Simulation summary

[DFT-r2SCAN] L12 CrNi3: volume per atom = 11.0 Å3/atom
[DD-r²SCANH with spin-orbit coupling] Ga8Te7Se5 in P1: difference between the lowest direct and fundamental band gaps (E_dir − Eg) in DD-r2SCANH = 0.02 eV
[DFT-HSE06] ordered CdTe0.25Se0.75 in P-43m: computed band gap = 1.40 eV
[DFT-r2SCAN] ZnSc9N10 in P-3m1: average Sc 2p3/2 screening shift = 1.52 eV
[vdW-DF-cx] RuOBr2 in Immm: volume per atom = 20.3 Å3/atom
[Boltzmann equation in r²SCAN+U, with O's mass set to 4] VO in Pmmn, temperature: 300, mass of: O, mass: 4.0: average phonon linewidth-to-frequency ratio at room temperature from the r2SCAN+U Boltzmann transport equation with the mass of one element modified = 0.69 %, coherence fraction κC/κL at room temperature (r2SCAN+U, BTE, one element's mass changed) = 0.10 %, relative contribution of four-phonon processes to the scattering of heat-carrying modes at room temperature, from the r²SCAN+U Boltzmann transport equation with the atomic mass of one element modified = 11.4 %, κ-weighted median phonon MFP at room temperature with mass substitution on one element (Boltzmann transport, r2SCAN with Hubbard U) = 131.8 nm
[DFT-r2SCAN] V2CrMnSi in P212121: density ρ = 5.95 g/cm^3, energy relative to competing phases = 184 meV per atom, cohesive energy per atom = 4.35 eV atom⁻¹, total density of states (TDOS) at EF = 0.56 per eV per atom
[DFT-r2SCAN] La3CCl3 in I4132: volume per atom = 26.3 Å3/atom